When PtAgCuAl [Pmmm, no. 47] (strained +0.75% in shear between [010] and [100]) is calculated with r²SCAN, the average nearest-neighbor distance ⟨d$_{NN}$⟩ is 2.630 Å, the smallest first-neighbour distance of aluminum is 2.630 Å and the longest Al bond length in the first coordination shell is 2.836 Å.
We ran r²SCAN on In$_2$ScB$_2$N$_5$ [R3m, no. 160] (keeping the In$_2$GaB$_2$N$_5$ lattice) and found that its average nearest-neighbor distance ⟨d$_{NN}$⟩ is 1.776 Å and its average of the 4 shortest interatomic distances from the Sc site is 1.997 Å.
We ran r²SCAN on Sr$_2$GeO$_2$Se$_2$ [C2/m, no. 12] (keeping the Sr$_2$GeO$_2$S$_2$ lattice) and found that its average nearest-neighbor distance ⟨d$_{NN}$⟩ is 2.205 Å and its average of the 2 shortest interatomic distances from the Se site is 2.629 Å.
We ran GGA-PBEsol on Al2BAs3 [Imm2] (+0.75% shear strain between [001] and [100]) and found that its average nearest-neighbor distance ⟨d$_{NN}$⟩ is 2.213 Å, its smallest first-neighbour distance of arsenic is 2.082 Å and its longest As bond length in the first coordination shell is 2.464 Å.